HSE06 on r²SCAN geometries predicts that a Ga atom (bonded to 4 O at 1.81 to 1.88 Å) in underdense amorphous InGaZnO4 of density 5.24 g/cm³ (undefected host, quenched structure no. 4) (remark: such values missed their lab check; a learned potential made the glass) has a ⁷¹Ga quadrupolar coupling constant C_Q of 15.0 MHz.